the study of adsorption in HSE06 (starting from r²SCAN's structures) run on HgAg₂SiSeS₃(010) surface in No. 8 finished: CO adsorption energy (HSE06) = -0.28 eV
the study of adsorption in HSE06 (starting from r²SCAN's structures) run on ZnBeTe2 in Pna21, (010) surface finished: CO adsorption energy (HSE06) = -0.60 eV